First-principles data

tetragonal RhTa in P4/mmm, No. 123, (101) surface plane, 9.1 Å thin film | HISS+SOC (remark: doubtful: the cells may differ in a second way, such as a distortion that only some of them made, so their differences needn't come from the stated change) | work function 4.71 eV
monoclinic Ag8Au3 in C2/m, No. 12, (100) surface plane, 4.4 Å thin film | AM05 (remark: doubtful) | work function 4.34 eV
tetragonal ZnZrSc4 in P4/mmm, No. 123 | DFT-r2SCAN | density of states within about 0.2 eV of the Fermi level 1.148 states/eV per atom
RuCo2Ag in P3m1 | DFT-PBEsol | energy of formation 0.31 eV/atom
trigonal PtSn2S3Se3 in P3m1, No. 156, Ga_Sn defect (site 1 of 2), x_Ga = 25% | vdW-DF | calculated gap between filled and empty levels 0.000 eV
tetragonal ZnPt2Rh in I4/mmm, No. 139, (100) surface plane, 3.8 Å thin film | DFT-PBEsol | surface energy 2.10 J/m2
rhombohedral Y4N3 in R-3m, No. 166 | DFT-r2SCAN | lattice constant a 3.488 Å | lattice constant c 34.59 Å | density 5.436 g/cm³ | mean distance to the nearest neighbour 2.383 Å | shortest distance between two atoms 2.348 Å
triclinic ZnCs2P2Se6 in P-1, No. 2, I_Se defect (site 1 of 6), sublattice concentration 1/24 | DFT-HSE06 | substitution energy 0.42 eV
Pd13Pt2Au18 in P1, middle pair | DFT-HSE06 | density of states within about 0.4 eV of the Fermi level 0.409 states/eV per atom
PdNi3 in P4/mmm, (110) surface, 7.3 Å film | DFT-PBEsol | density of states within about 0.2 eV of the Fermi level 1.740 states/eV per atom | spin polarisation near the Fermi level -77.56 % | largest spin moment on one atom 0.770 μB
Cs2K2Na4TeSe3 in Pm | DFT-r2SCAN | mean electron mass 0.27 m_e
monoclinic Cd5SSeTe3 in Cm, No. 8, V_Cd⁰ defect (next to 1 Se and 3 Te), 30-atom supercell, referenced to the pure elements | DFT-r2SCAN | defect formation energy 2.79 eV
tetragonal RhWTi2 in P4/mmm, No. 123 | DFT-PBEsol | elastic Debye temperature 367.9 K
tetragonal Ir5Ti4Sc in P4/mmm, No. 123 | SevenNet-l3i5 (machine-learned potential) | energy of formation -0.93 eV/atom
orthorhombic Ag2AuPt in Pmm2, No. 25 | DFT-r2SCAN | lattice constant a 2.825 Å | lattice constant b 4.100 Å | lattice constant c 5.767 Å
YInI6, neutral Y-on-In antisite in a sheet, 32-atom cell | WC | electron affinity 4.47 eV